With DFT-r2SCAN, we obtain for an O atom (bonded to 2 In and 1 Ga; to 1 In, 1 Ga and 1 Zn without the defect; 3.01 Å from the defect) at an O vacancy holding two H (charge +2; as one H on metal and a hydroxyl; the missing O was bonded to 2 In and 2 Zn; nearest metals Zn at 1.9 Å, Zn at 2.0 Å, In at 2.3 Å, In at 2.7 Å and Ga at 3.5 Å) in amorphous InGaZnO4 of low density (5.24 g/cm³) (remark: such values missed their lab check; a learned potential made the glass) a ¹⁷O C_Q of 4.00 MHz and a ηQ of 0.35.

Calculations on an O atom (bonded to 3 In and 1 Zn; 3.53 Å from the defect) at an O vacancy (charge +2; the missing O was bonded to 2 In and 1 Zn; nearest metals Zn at 2.2 Å, In at 2.3 Å, In at 2.7 Å, Zn at 3.2 Å and In at 3.3 Å) in amorphous phase of In-Ga-Zn-O with 5:1:3 cation stoichiometry with HSE06 on r²SCAN geometries (remark: such values missed their lab check; a learned potential made the glass) yield a ¹⁷O C_Q of -1.36 MHz.

With DFT-r2SCAN, we obtain for an O atom (bonded to 2 In and 1 Zn at 1.89 to 2.12 Å) in amorphous phase of In-Ga-Zn-O with 2:1:1 cation stoichiometry (undefected host, quenched structure no. 7) (remark: such values missed their lab check; a learned potential made the glass) a ¹⁷O C_Q of 4.08 MHz and a ηQ of 0.60.

With DFT-r2SCAN, we obtain for an O atom (bonded to 2 In and 2 Zn; 3.67 Å from the defect) at an O vacancy (charge 0; the missing O was bonded to 3 In and 1 Zn; nearest metals In at 1.8 Å, Zn at 1.8 Å, In at 2.5 Å, In at 3.1 Å and Zn at 3.6 Å) in amorphous phase of In-Ga-Zn-O with 4:2:3 cation stoichiometry (remark: such values missed their lab check; a learned potential made the glass) a ¹⁷O C_Q of 2.58 MHz and a ηQ of 0.89.

Calculations on an O atom (bonded to 1 In and 3 Zn at 1.96 to 2.18 Å) in amorphous In-Ga-Zn oxide (In:Ga:Zn = 5:1:6) (defect-free, quenched sample 4) with LAK on r²SCAN geometries (remark: such values missed their lab check; a learned potential made the glass) yield a ¹⁷O C_Q of -1.45 MHz.

With LAK on r²SCAN geometries, we obtain for an O atom (bonded to 2 Ga and 1 Zn; 3.07 Å from the defect) at an O vacancy (charge +2; the missing O was bonded to 1 Ga and 3 Zn; nearest metals Zn at 2.2 Å, Ga at 2.5 Å, Zn at 2.6 Å, Zn at 2.7 Å and Zn at 3.4 Å) in amorphous phase of In-Ga-Zn-O with 1:3:6 cation stoichiometry (remark: such values missed their lab check; a learned potential made the glass) a ¹⁷O C_Q of 5.02 MHz.

With r²SCAN with semicore states, we obtain for an O atom (bonded to 1 In and 2 Ga at 1.80 to 2.14 Å) in amorphous InGaO_x (In/Ga = 1/2) (undefected host, quenched structure no. 2) (remark: such values missed their lab check; a learned potential made the glass) a ¹⁷O C_Q of 5.11 MHz.

Calculations on an O atom (bonded to 1 Ga and 3 Zn; 3.39 Å from the defect) at an O vacancy (charge +2; the missing O was bonded to 4 Zn; nearest metals Zn at 1.9 Å, Zn at 2.4 Å, Zn at 2.7 Å, Zn at 2.8 Å and Ga at 3.1 Å) in amorphous Ga-Zn oxide (Ga:Zn = 1:5) with HSE06 on r²SCAN geometries (remark: such values missed their lab check; a learned potential made the glass; includes a lasting rearrangement of the glass) yield a ¹⁷O C_Q of 2.32 MHz.

Calculations on an O atom (bonded to 1 In and 2 Ga; 3.31 Å from the defect) at an O vacancy holding one H (charge +1; as H on metal; the missing O was bonded to 3 In; nearest metals In at 2.0 Å, In at 2.2 Å, In at 2.5 Å, Ga at 3.4 Å and In at 3.4 Å) in amorphous InGaO_x (In/Ga = 1/1) with LAK on r²SCAN geometries (remark: such values missed their lab check; a learned potential made the glass) yield a ¹⁷O C_Q of 4.85 MHz.

Calculations on an O atom (bonded to 1 In and 2 Ga; 3.90 Å from the defect) at interstitial H (charge -1; as H on metal; nearest metals Ga at 1.8 Å, In at 2.0 Å, Zn at 2.4 Å, In at 2.5 Å and Ga at 2.8 Å) in amorphous In-Ga-Zn oxide (In:Ga:Zn = 3:2:1) with LAK on r²SCAN geometries (remark: such values missed their lab check; a learned potential made the glass; usually not the lowest form at this charge; includes a lasting rearrangement of the glass) yield a ¹⁷O C_Q of 3.27 MHz.

With HSE06 on r²SCAN geometries, we obtain for an O atom (bonded to 4 In; 3.03 Å from the defect) at an O vacancy holding two H (charge 0; as two H on metals; the missing O was bonded to 3 In; nearest metals In at 2.0 Å, In at 2.2 Å, In at 2.5 Å, Zn at 2.6 Å and In at 3.6 Å) in amorphous In-Ga-Zn oxide (In:Ga:Zn = 3:1:1) (remark: such values missed their lab check; a learned potential made the glass) a ¹⁷O C_Q of -0.96 MHz.

With HSE06 on r²SCAN geometries, we obtain for an O atom (bonded to 2 In and 2 Zn at 2.00 to 2.23 Å) in amorphous phase of In-Ga-Zn-O with 2:1:2 cation stoichiometry (undefected host, quenched structure no. 4) (remark: such values missed their lab check; a learned potential made the glass) a ¹⁷O C_Q of 4.69 MHz.

Calculations on an O atom (neighbours Ga at 1.83 Å (which has 3 O), Ga at 1.94 Å (4 O), Zn at 2.07 Å (4 O); 1.97 Å from the defect) at an O vacancy holding one H (charge +1; as H on metal; the missing O was bonded to 3 Ga; nearest metals Ga at 1.7 Å, Ga at 1.9 Å, Ga at 2.0 Å, Zn at 3.5 Å and Zn at 3.5 Å) in amorphous In-Ga-Zn oxide (In:Ga:Zn = 1:3:2) with DFT-r2SCAN (remark: such values missed their lab check; a learned potential made the glass) yield a ¹⁷O C_Q of 6.43 MHz and a ηQ of 0.29.

With LAK on r²SCAN geometries, we obtain for an O atom (bonded to 3 Ga at 1.82 to 2.01 Å) in amorphous In-Ga oxide (In:Ga = 1:5) (defect-free, quenched sample 2) (remark: such values missed their lab check; a learned potential made the glass; the sign means little, as η is near 1) a ¹⁷O C_Q of -4.09 MHz.

Calculations on an O atom (bonded to 1 Ga and 2 Zn; 2.89 Å from the defect) at interstitial H (charge +1; as a hydroxyl; nearest metals Ga at 2.5 Å, Zn at 2.5 Å, Zn at 2.6 Å, Zn at 2.7 Å and In at 2.8 Å) in amorphous phase of In-Ga-Zn-O with 1:1:4 cation stoichiometry with HSE06 on r²SCAN geometries (remark: such values missed their lab check; a learned potential made the glass) yield a ¹⁷O C_Q of 4.17 MHz.

With DFT-r2SCAN, we obtain for an O atom (bonded to 2 In and 1 Ga; 2.96 Å from the defect) at an O vacancy holding one H (charge +1; as H on metal; the missing O was bonded to 2 In and 1 Ga; nearest metals Ga at 1.8 Å, In at 2.6 Å, In at 2.6 Å, Ga at 2.9 Å and In at 3.6 Å) in amorphous InGaO_x (In/Ga = 3/1) (remark: such values missed their lab check; a learned potential made the glass) a ¹⁷O C_Q of 3.73 MHz and a ηQ of 0.87.